amorphous SiO2 with 4.1 OH per nm², reaction O-H* + O-PO(OMe)2* → (O)2PO(OMe)* + MeOH (later ligand exchange; following O-H* + PO(OMe)3 → O-PO(OMe)2* + MeOH; the grafted P is bonded to one O of the surface), 1.45 nm² cell by HSE06-D3(BJ)//r²SCAN+rVV10 with a ωB97M-V cluster correction (remark: r2SCAN+rVV10 missed its lab check on barriers; one patch of a glass that a learned potential made) → Ea 2.51 eV, activation barrier for the reverse reaction, starting from the adsorbed products 2.03 eV
prereaction complex for gas-phase formation of RuH3I(PF3)3 from RuH2(PF3)3 and HI by oxidative addition (OA), singlet by ωB97M-V//ωB97X-D3(BJ) (remark: not checked against measurements) → enthalpy at 298 K with respect to the infinitely separated reactants -89.4 kJ/mol
AlN, Mn substitutional on Al (Mn_Al), net spin 2 μB at charge +2 and 3 μB at charge +1 by HISS + one-dimensional multiphonon theory with HSE06 coupling (remark: other routes probably dominate; such values missed their lab check badly, and real capture can be far faster) → σp(T = 300 K) for direct multiphonon capture of a hole at a defect of charge +1 1.1e-21 cm²
bimolecular surface reaction of Al(CH3)3F and WOF3 adsorbates to Al(CH3)2F and WO(CH3)F3 adsorbates on the (110) face of tungsten by harmonic transition-state theory on RPBE//rev-vdW-DF2 (remark: a pose with a barely broken bond is lower; a lower path, on which other bonds change too, may exist; further bonds break past the saddle) → log10 of the forward rate constant in s⁻¹ at 200 °C, per site at unit coverages -5.2, log10 of the forward rate constant in s⁻¹ at 300 °C, per site at unit coverages -2.0, log10 of the forward rate constant in s⁻¹ at 400 °C, per site at unit coverages 0.2
gas-phase dissociative electron attachment e⁻ + MoO2(NH2)(iPr-amd) → MoO(NH2)(iPr-amd)⁻ + O, iPr-amd: N,N'-diisopropylacetamidinato by r²SCAN-D4//ωB97X-D3(BJ) (remark: not checked against measurements) → 0 K thermochemical threshold energy 5.95 eV
CHOH adsorbed on Rh(111) precovered with 1.3 hfac per nm², 1.57 nm² cell, hfac: hexafluoroacetylacetonate by rev-vdW-DF2 (remark: this method missed its lab check on clean surfaces; the clean surface's cell may differ in width) → ΔE_ads relative to the clean surface (positive = weaker adsorption) -0.22 eV
dissociation of Si3H8* into SiH3SiH2* and SiH3* on the Si-terminated Mo3Si(110) slab precovered by CO at 3.0 per nm², 1.35 nm² cell by optB88-vdW//rev-vdW-DF2 (remark: the same calculation in rev-vdW-DF2 missed its lab check on clean surfaces' barriers; it may split as it lands) → Ea from the adsorbed reactant 0.44 eV
GaN(0001), with NH2 on three in four of the top Ga atoms and NH3 on the rest, after adsorbing 1.0 HF per nm², reaction HF(g) → HF(surface, split or whole), 1.05 nm² cell by HSE06//r²SCAN+rVV10 (remark: not checked against measurements; the polar slab has an unscreened field) → ΔEr averaged over coverage from 0 to this value -1.51 eV
S substituting for Cu at the Σ5 (210)[001] symmetric tilt grain boundary in fcc Cu, one S atom per 0.14 nm² of boundary, pulled along its normal at 0 K with the lateral lattice held, 30-site bicrystal 3.6 Å across at its narrowest with boundaries 12 Å apart by DFT-PBEsol (remark: not checked against measurements; less sure, as a step didn't converge; the boundary with S gave way in part first, so it may depend much on the loading steps) → change in ideal tensile strength relative to the clean grain boundary -41.9 %
m-HfO2(-111) fluorinated to 18.3 F atoms/nm², one impact of a neutral 25 eV Ar atom, incident at 75° from the normal, on a line that passes 0.66 Å from F 1.8 Å above the top and 1.29 Å from F 1.0 Å above the top, slab at 0 K, depths below the host's highest atom, negative above it by r²SCAN molecular dynamics (remark: one trajectory, not a mean) → change in potential energy ΔU at t = 36.7 fs 0.11 eV, change in potential energy ΔU at t = 42.7 fs 0.17 eV, change in potential energy ΔU at t = 60.5 fs 0.41 eV, change in potential energy ΔU at t = 75 fs 5.24 eV, change in potential energy ΔU at t = 102.9 fs 3.69 eV, change in potential energy ΔU at t = 125.6 fs 6.20 eV
amorphous In-Ga oxide (In:Ga = 1:1), O atom (neighbours Ga at 1.88 Å (which has 4 O), In at 2.08 Å (5 O), In at 2.18 Å (5 O)), defect-free, quenched sample 6, 1 eV broadening, energy scale calibrated to ZnO's measured peak by r²SCAN with a full core hole (remark: such values missed their lab check; a learned potential made the glass) → E_onset (O K-edge, σ = 0.25 Mb) 532.21 eV, centre of gravity of the oxygen K-edge X-ray absorption spectrum over 528–548 eV 538.40 eV, energy position of peak 1 of 2 in the O K-edge X-ray absorption near-edge structure 533.7 eV, O K-edge XAS peak position (peak 2 of 2) 538.7 eV
substitutional F on the O site in amorphous In-Ga-O (In:Ga = 1:2), at an O site originally bonded to Ga at 1.83 Å, In at 2.06 Å, In at 2.15 Å by DD-PBE0 (remark: a learned potential made the glass; not checked against measurements; one site in one model; it settled at another place or with other bonds; includes a lasting rearrangement of the glass) → Fermi level, counted upwards from the conduction band minimum, at which the ion takes two electrons and parts into a neutral O vacancy and a distant ion (charge +1) -0.29 eV